First-principles data

1. wurtzite-structure AlN containing 16.7 at.% beryllium and 16.7 at.% silicon relative to total cations, no applied stress, one SQS realization with cell contents Al32Be8Si8N48, uniformly poled (one domain): r2SCAN+rVV10 (remark: this method missed its lab check) piezoelectric coefficient d33 4.1 pm/V, piezoelectric coefficient d31 -1.5 pm/V, piezoelectric coefficient d15 -1.5 pm/V, effective piezoelectric coefficient d33,f of a clamped film along c 3.26 pm/V
2. wurtzite GaN containing 25 at.% boron relative to total cations, no applied stress, one SQS realization with cell contents Ga36B12N48, uniformly poled (one domain): HSE06 hybrid DFT (remark: the same calculation in r2SCAN+rVV10 missed its lab check) piezoelectric coefficient d33 0.8 pm/V, piezoelectric coefficient d31 -0.8 pm/V, piezoelectric coefficient d15 -1.5 pm/V, effective piezoelectric coefficient d33,f of a clamped film along c 0.34 pm/V
3. Mg/O co-substituted wurtzite Al0.75Sc0.25N (4.17% of cation sites Mg, 4.17% of anion sites O), no applied stress, one SQS realization with cell contents Al34Sc12Mg2N46O2, uniformly poled (one domain): HSE06 hybrid DFT (remark: the same calculation in r2SCAN+rVV10 missed its lab check) piezoelectric coefficient d33 17.0 pm/V, piezoelectric coefficient d31 -6.3 pm/V, piezoelectric coefficient d15 -2.7 pm/V, effective piezoelectric coefficient d33,f of a clamped film along c 10.07 pm/V
4. Zr-substituted Pca2₁ HfO2, 50% of cation sites, zero stress, single Hf16Zr16O64 SQS, single domain, axis 1 ∥ long axis, axis 3 ∥ P (fluorite reference): DFT (PBEsol) (remark: not checked against measurements) piezoelectric coefficient d33 -2.3 pm/V, piezoelectric coefficient d31 -2.4 pm/V, piezoelectric coefficient d32 -2.4 pm/V, piezoelectric coefficient d15 -2.7 pm/V, piezoelectric coefficient d24 8.4 pm/V, effective piezoelectric coefficient d33,f of a clamped film along c -3.82 pm/V
5. Ce-substituted Pca2₁ HfO2, 25% of cation sites, zero stress, single Hf24Ce8O64 SQS, single domain, axis 1 ∥ long axis, axis 3 ∥ P (fluorite reference): HSE06 hybrid DFT (remark: not checked against measurements) piezoelectric coefficient d33 -1.6 pm/V, piezoelectric coefficient d31 -2.9 pm/V, piezoelectric coefficient d32 -1.4 pm/V, piezoelectric coefficient d15 -2.9 pm/V, piezoelectric coefficient d24 7.1 pm/V, effective piezoelectric coefficient d33,f of a clamped film along c -2.92 pm/V
6. wurtzite AlN with Ca on 4.17% of the cation sites and Sn on 4.17% of the cation sites, stress-free, one quasi-random Al44Ca2Sn2N48 cell, single domain: r2SCAN+rVV10 (remark: this method missed its lab check) piezoelectric coefficient d33 6.1 pm/V, piezoelectric coefficient d31 -2.5 pm/V, piezoelectric coefficient d15 -3.2 pm/V, effective piezoelectric coefficient d33,f of a clamped film along c 4.47 pm/V
7. B4 Al0.75Sc0.25N with 2.08% cation deficiency and 2.08% nitrogen deficiency in the form of charge-compensating vacancies, no applied stress, one SQS realization with cell contents Al35Sc12N47, uniformly poled (one domain): DFT (PBEsol) piezoelectric coefficient d33 24.2 pm/V, piezoelectric coefficient d31 -8.0 pm/V, piezoelectric coefficient d15 -2.5 pm/V, effective piezoelectric coefficient d33,f of a clamped film along c 14.22 pm/V
8. wurtzite-structure AlN containing 25 at.% strontium and 25 at.% titanium relative to total cations, no applied stress, one SQS realization with cell contents Al24Sr12Ti12N48, uniformly poled (one domain): HSE06 hybrid DFT (remark: the same calculation in r2SCAN+rVV10 missed its lab check) piezoelectric coefficient d33 11.2 pm/V, piezoelectric coefficient d31 -4.0 pm/V, piezoelectric coefficient d15 -3.5 pm/V, effective piezoelectric coefficient d33,f of a clamped film along c 7.22 pm/V